First-principles data

According to GGA-PBEsol, indium(III) nitride (InN) (+1.5% shear strain between [1-100] and [0001]) has a lowest optical phonon at the zone centre (negative if imaginary) of 83.55 cm⁻¹. At the r²SCAN level, B2Co2Ta [I4/mmm] (-2.25% biaxial strain in the (110) plane, other dimensions held) shows a lowest optical phonon at the zone centre (negative if imaginary) of 170.6 cm⁻¹. At the GGA-PBEsol level, Ca2CuMg3 [R-3m] shows a lowest optical phonon at the zone centre (negative if imaginary) of 60.65 cm⁻¹, a resistivity from phonons at 300 K (in the basal plane) of 14.57 μΩ cm, a resistivity from phonons at 300 K (along c) of 15.47 μΩ cm, an electron-phonon coupling constant λ of 0.317 and an electrons' mean free path at 300 K of 9.647 nm. At the PET-MAD-S 1.6 (machine-learned potential) level, BaMg4SiSn2 [P4/mmm] shows a lowest optical phonon at the zone centre (negative if imaginary) of 59.21 cm⁻¹. At the r²SCAN level, BaSr2CaO4 [Cmmm] (-2.4% biaxial strain in the (001) plane, other dimensions held) shows a lowest optical phonon at the zone centre (negative if imaginary) of 88.24 cm⁻¹, a mean electronic relative permittivity of 3.707 and a long-wavelength refractive index (mean over directions) of 1.925. At the DFT-LDA level, AcCsS2 [P63/mmc] shows a lowest optical phonon at the zone centre (negative if imaginary) of 31.29 cm⁻¹, a mean electronic relative permittivity of 4.808, a long-wavelength refractive index (mean over directions) of 2.193 and a birefringence (extraordinary less ordinary index) of -0.144. According to GGA-PBEsol, Ag2MgS4Si [I-42m] (at 1 GPa) has a lowest optical phonon at the zone centre (negative if imaginary) of 47.09 cm⁻¹, a mean electronic relative permittivity of 6.123, a long-wavelength refractive index (mean over directions) of 2.474 and a birefringence (extraordinary less ordinary index) of 0.141. According to MACE-MPA-0+D3(BJ) (machine-learned potential), PSe4Y [P-1] has a lowest optical phonon at the zone centre (negative if imaginary) of 43.84 cm⁻¹. At the GGA-PBEsol level, IrNiRhW [I-4m2] shows a lowest optical phonon at the zone centre (negative if imaginary) of 143.9 cm⁻¹. At the GGA-PBEsol level, Ag2B2SeTe3 [C2] (+3% biaxial strain in the (001) plane) shows a lowest optical phonon at the zone centre (negative if imaginary) of 30.45 cm⁻¹. According to PET-OMAD-S (machine-learned potential), Br6Na2SnSr [R3] has a lowest optical phonon at the zone centre (negative if imaginary) of 38.47 cm⁻¹. According to GGA-PBEsol, BaGa [R-3m] (+1.5% uniaxial strain along [11-20]) has a lowest optical phonon at the zone centre (negative if imaginary) of 35.91 cm⁻¹. At the r²SCAN level, AgIrTi4 [P4/mmm] shows a lowest optical phonon at the zone centre (negative if imaginary) of 86.12 cm⁻¹. At the PET-MAD-S 1.6 (machine-learned potential) level, Al6As5Sb [P3m1] shows a lowest optical phonon at the zone centre (negative if imaginary) of 40.55 cm⁻¹, a mean lattice thermal conductivity at 300 K of 39.89 W/(m K), a lattice thermal conductivity across the c axis at 300 K of 48.56 W/(m K), a lattice thermal conductivity along the c axis at 300 K of 22.56 W/(m K) and a mean lattice thermal conductivity at 300 K with a single isotope of each element of 40.15 W/(m K). According to HSE, CuInNiTi [F-43m] has a lowest optical phonon at the zone centre (negative if imaginary) of 135.0 cm⁻¹. According to GGA-PBEsol, SrCoO6Br [P312] has a lowest optical phonon at the zone centre (negative if imaginary) of 124.3 cm⁻¹. At the rVV10 level, tellurium disulfide (TeS2) [R-3m] shows a lowest optical phonon at the zone centre (negative if imaginary) of 65.66 cm⁻¹. According to GGA-PBEsol, Au2V3 [I4/mmm] has a lowest optical phonon at the zone centre (negative if imaginary) of 77.47 cm⁻¹. At the GFN1-xTB (tight binding) level, Bi2GeSe4 [R-3m] shows a lowest optical phonon at the zone centre (negative if imaginary) of -185.0 cm⁻¹. According to GGA-PBEsol, CuPt2W [P4/mmm] (+1.5% biaxial strain in the (100) plane) has a lowest optical phonon at the zone centre (negative if imaginary) of 95.66 cm⁻¹. At the GGA-PBEsol level, MgCu2SiSe4 [Pmn21] shows a lowest optical phonon at the zone centre (negative if imaginary) of 40.87 cm⁻¹. According to GGA-PBEsol, MnCo2Sn [Fm-3m] (-1.5% uniaxial strain along [110]) has a lowest optical phonon at the zone centre (negative if imaginary) of 204.8 cm⁻¹. At the r2SCAN+D3(BJ) level, ZnAl2O4 spinel [Fd-3m] (-0.75% uniaxial strain along [111]) shows a lowest optical phonon at the zone centre (negative if imaginary) of 195.5 cm⁻¹, a mean electronic relative permittivity of 3.211, a long-wavelength refractive index (mean over directions) of 1.792 and a birefringence (extraordinary less ordinary index) of -0.005. In the lab, unstrained ZnAl2O4 (gahnite (spinel), Fd-3m) shows a refractive index of 1.79 (at 589 nm). According to r²SCAN, BeMgS4Zn2 [P-42m] has a lowest optical phonon at the zone centre (negative if imaginary) of 94.94 cm⁻¹, a mean electronic relative permittivity of 4.879, a long-wavelength refractive index (mean over directions) of 2.209 and a birefringence (extraordinary less ordinary index) of 0.000.